Calculated properties

Ta(NMe2)5 adsorbed on amorphous SiO2 with 4.1 OH per nm² (coverage 0.69 per nm², reacted: TaC10H31N5 (with H from the surface, on O)) was studied in r²SCAN+rVV10 (remark: this method missed its lab check; one small patch, and a learned potential made the glass; the surface is metastable, as it has a lower form; other products may be lower), where its reactive chemisorption energy, gas-phase reference (negative = exothermic) equals -2.18 eV.
MoO2Cl2 adsorbed on a full inhibitor layer of (dimethylamino)trimethylsilane (bound by SiMe3(NMe2) + H* → SiC3H9* + C2H7N; 3.4 per nm²) on 2×1 reconstruction of Si(100) with one OH and one H coadsorbed on each dimer and OH at the same end of every dimer in a row (1.18 nm² periodic slab model) was studied in rev-vdW-DF2//r²SCAN+rVV10 (remark: not checked against measurements), where its E<sub>ads</sub> of the molecule (negative = bound) equals -0.29 eV.
Within r²SCAN ΔSCF on r²SCAN+rVV10 geometries, a Ga atom (in C4H10Ga; bonded to 2 C, and to 4 W of the surface) of reacted GaEt3 (split into C4H10Ga (on W) and C2H5 (on W)) on bare W(110) (coverage 0.88 per nm²) (remark: not checked against measurements; other products may be lower) is found to have a core-level Ga 2p3/2 binding-energy shift (relative to Ga bonded to 3 C in gaseous GaEt3, after adding the adsorbate-free surface's work function) of -1.78 eV, an initial-state part of the Ga 2p3/2 shift (relative to Ga bonded to 3 C in gaseous GaEt3, after adding the adsorbate-free surface's work function) of 1.36 eV and a final-state (screening) part of the Ga 2p3/2 shift (relative to Ga bonded to 3 C in gaseous GaEt3, after adding the adsorbate-free surface's work function) of -3.14 eV.
Within PBEsol on HSE06 geometries, the (W<sub>In</sub>–V<sub>In</sub>) defect complex in IGZO (P2/m) (Ga and Zn ordered in rows, charge +1, spin 1/2, on the In site with 6 O at a mean 2.19 Å and the In site with 6 O at a mean 2.19 Å, about C1 symmetry, nucleus: W with 6 O at 1.80 to 2.17 Å, part of the defect, 5.23 Å from the atom with the most spin) (remark: transition-metal guests' couplings missed their lab check; the isotropic part lacks core polarization) is found to have an axial part b of the tungsten-183 hyperfine interaction (A∥ = a<sub>iso</sub> + 2b) of 0.02 MHz.
Within r²SCAN+rVV10 on rev-vdW-DF2 geometries, an ordered monolayer of the thiol C12H23F3S (R-SH → RS* + ½ H2, R = 12,12,12-trifluorododecyl) on pristine (0001) facet of Ru (surface density 3.17 molecules per nm², 1 in each cell) (remark: not checked against measurements) is found to have a SAM formation energy per molecule vs the unfunctionalized surface and gas-phase precursor (negative if exothermic) of -3.41 eV and a work function of the unfunctionalized surface of 5.17 eV.
the gas-phase reaction BiH2(SMe) → BiH + MeSH was studied in transition-state theory on ωB97M-V//PBE0-D3(BJ) (remark: not checked against measurements; the products need a change of spin), where its log10[k∞(200 °C)/s⁻¹] equals -0.3, its log10[k∞(300 °C)/s⁻¹] equals 2.1 and its log10[k∞(400 °C)/s⁻¹] equals 3.8.
Within harmonic transition-state theory on rev-vdW-DF2, the dissociation of adsorbed Nb(CH<sub>2</sub>) into adsorbed Nb and adsorbed CH<sub>2</sub> on the Si-terminated NbSi<sub>2</sub>(10-12) surface (remark: this method missed its lab check on barriers) is found to have a log10 k<sub>fwd</sub> (s⁻¹) at 200 °C of 4.9, a log10 k<sub>fwd</sub> (s⁻¹) at 300 °C of 6.3 and a log10 k<sub>fwd</sub> (s⁻¹) at 400 °C of 7.3.
Within HSE06-D3(BJ)//r²SCAN+rVV10, the reaction O-H* + Hf(OtBu)4 → O-Hf(OtBu)3* + tBuOH (Hf(OtBu)4 = tetrakis(tert-butoxo)hafnium) at a full inhibitor layer of butanethiol (bound by BuSH + OH* → C4H9S* + H2O; 3.3 per nm²), less one molecule per cell, on non-crystalline HfO<sub>2</sub> with 6.7 surface OH groups per square nanometer (1.19 nm² periodic slab model) (remark: not checked against measurements; an unconfirmed saddle; crowded by its periodic images; one patch of a glass that a learned potential made) is found to have an activation barrier relative to the adsorbed state of 0.42 eV.
t-phase Hf<sub>0.5</sub>Zr<sub>0.5</sub>O<sub>2</sub> (space group P42/nmc) with 3.12 cation% Sc and 3.12 cation% P (no applied stress, one SQS realization with cell contents Hf<sub>15</sub>Zr<sub>15</sub>ScPO<sub>64</sub>) was studied in r²SCAN+rVV10, where its ⟨Z*⟩ of Sc equals 4.03 e, its ⟨Z*⟩ of Hf equals 5.32 e, its ⟨Z*⟩ of Zr equals 5.37 e, its ⟨Z*⟩ of P equals 4.10 e and its ⟨Z*⟩ of O equals -2.63 e.
The initial uptake of tetraisopropoxohafnium with no inhibitor on clean Mo(110) vs. amorphous SiO<sub>2</sub> with 4.1 OH/nm² (precursor partial pressure 10 Pa) was studied in transition-state theory on rev-vdW-DF2//r²SCAN+rVV10 (no better than guessing on published processes) (remark: this method missed its lab check on sticking probabilities; first steps on ideal surfaces, not a film's selectivity; one patch of a glass that a learned potential made; the slab has a lower form; this approach missed its lab check on selectivity; uptake on Mo(110) may be too high), where its log10[uptake rate on Mo(110) / uptake rate on SiO<sub>2</sub>] at 150 °C equals 0.0, its log10[uptake rate on Mo(110) / uptake rate on SiO<sub>2</sub>] at 250 °C equals 0.0 and its log10[uptake rate on Mo(110) / uptake rate on SiO<sub>2</sub>] at 350 °C equals 0.2.
Mg and Si co-doped wurtzite Al<sub>0.75</sub>Sc<sub>0.25</sub>N (8.33% and 8.33% of cation sites, respectively) (no applied stress, one SQS realization with cell contents Al<sub>28</sub>Sc<sub>12</sub>Si<sub>4</sub>Mg<sub>4</sub>N<sub>48</sub>) was studied in HSE06, where its √(C<sub>33</sub>^D/ρ) equals 9.21 km/s.
Within transition-state theory on rev-vdW-DF2//r²SCAN+rVV10, the reaction RuO4 → RuO4* (in which the surface's Si-N bond parts) at a full inhibitor layer of benzenethiol (bound by PhSH + NH2* → C6H5S* + NH3; 3.4 per nm²) on amorphous Si<sub>3</sub>N<sub>4</sub> film surface with NH<sub>2</sub> and NH site densities of 4.3 and 4.3 nm⁻², respectively (1.16 nm² surface unit cell, gas-phase pressure of 10 Pa) (remark: not checked against measurements; from a constrained structure, not a true saddle; its edge-sharing tetrahedra may be unusually reactive; one patch of a glass that a learned potential made; the slab has a lower form; with estimated vibrations) is found to have a log10[k(250 °C)/s⁻¹] for the adsorbed precursor state reacting of -17.4.
A freestanding (110) thin film (t = 0.57 nm) of copper dialuminide (I4/mcm) ([001] transport at 300 K, 5-atomic-layer slab with two Al-terminated surfaces, each cleaved 1.35 Å above the underlying Al layer, top side carrying an ordered O adlayer of 4.9 × 10¹⁴ atoms/cm², from projections onto atom-centered spheres) was studied in r2SCAN, where its ballistic conductance fraction on the O adatoms equals 7.7 %, its fraction of the ballistic conductance carried by layer 1 from the top (Al) equals 9.7 %, its fraction of the ballistic conductance carried by layer 2 from the top (Al) equals 7.1 %, its fraction of the ballistic conductance carried by layer 3 from the top (Cu) equals 48.0 %, its fraction of the ballistic conductance carried by layer 4 from the top (Al) equals 10.9 % and its fraction of the ballistic conductance carried by layer 5 from the top (Al) equals 16.6 %.
MoO2Cl2 adsorbed on a full inhibitor layer of (dimethylamino)trimethylsilane (bound by SiMe3(NMe2) + H* → SiC3H9* + C2H7N; 2.7 per nm²) on a-WO<sub>3</sub> with 4.1 OH/nm² (W native oxide model) (1.46 nm² periodic slab model) was studied in HSE06-D3(BJ)//r²SCAN+rVV10 (remark: not checked against measurements; one patch of a glass that a learned potential made), where its E<sub>ads</sub> of the molecule (negative = bound) equals -0.56 eV.
Within DD-PBE0, an interstitial O2 molecule in amorphous Ga-Zn oxide (Ga:Zn = 1:5) (mean over sites beside voids) (remark: a learned potential made the glass; not checked against measurements, and a related check on crystals missed) is found to have an effective electron–electron correlation energy U of 0.26 eV.
oxygen vacancy in amorphous In–Zn–O (In:Zn = 1:2) (mean over sites, Fermi level at the conduction band minimum, against ½O<sub>2</sub>) was studied in HISS (remark: a learned potential made the glass; not checked against measurements), where its formation energy at charge +2 equals 3.71 eV.